Computed values

We ran rev-vdW-DF2 on Ge4SSe3 [Pm] and found that its mean electron mass is 0.24 electron masses.
When BaCaTi2O6 [P4/mmm] (-0.5% uniaxial strain along [110]) is calculated with r2SCAN, the mean electron mass is 0.62 electron masses.
We ran PBEsol on Mg2GeSiN4 [Pc, monoclinic] and found that its mean electron mass is 0.30 electron masses.
When MgGeN2 [P2_1/c, monoclinic] ((010) plane strained biaxially by -1%) is calculated with PBEsol, the mean electron mass is 0.25 electron masses.